DFT results

Formula & System & Method & CBM depth below vacuum [eV] \\
\hline
ThNI & bromine substituting for iodine in a sheet, dopant: Br, 25% & r²SCAN+rVV10 & 3.05 \\